Compound & Space group & Case & Theory & Remark & Average DOS within approximately ±0.2 eV of the Fermi level [states/eV per atom] \\
\hline
CN₂VW₂ & C2 & at 5 GPa & DFT (r2SCAN) & - & 0.340 \\
AlIrTa & P-62m & - & r2SCAN+rVV10 & - & 0.361 \\
CuGe2P3 & Imm2 & on the lattice of CuSi2P3 & DFT (r2SCAN) & - & 0.045 \\
HLiPr₂S₃ & Immm & - & DFT-PBEsol & doubtful & 2.310 \\